According to r²SCAN+rVV10, triclinic V3K5F20 (P-1) has a heat of formation of -3.07 eV/atom.
At the r²SCAN+rVV10 level, tetragonal ErAgTe2 (P-421m) shows a heat of formation of -1.05 eV/atom.
According to r²SCAN+rVV10, SbTeBr (Pnma) has a D_calc of 5.56 g/cm3, an energy relative to the most stable decomposition products of 10 meV per atom and an atomisation energy per atom of 2.64 eV/atom.
At the r²SCAN level, Cu2CdSiSe4 (I-4) shows a magnetization M of 0.00 μB/atom.
At the an independent-particle absorption spectrum (r²SCAN+rVV10, shifted to HSE06's gap) level, monoclinic IrSi3As3 (Cm) (gap: HSE06, wavelength: 589, thickness: 500) shows a theoretical optical absorption edge minus bandgap of 0.52 eV, a spread of the absorption onset energy E_onset between polarisations of 0.08 eV, an α(589 nm) of 2.88 per μm, a theoretical maximum solar cell efficiency for a film 500 nm thick of 14.9 %, a n at 589 nm of 4.91 and a birefringence Δn at 589 nm of 1.337.
At the r²SCAN level, monoclinic Pb6CdAuBa2 (Cm) shows a volume per atom of 32.9 Å³/atom.
According to r²SCAN+rVV10, from the optical spectrum, Li2Ti3S6 (R-3) has an intraband plasma frequency of 3.31 eV.
According to r²SCAN+rVV10, RbSe (P-62m) has a D_calc of 3.58 g/cm3, an energy relative to the most stable decomposition products of 14 meV per atom and an atomisation energy per atom of 2.87 eV/atom.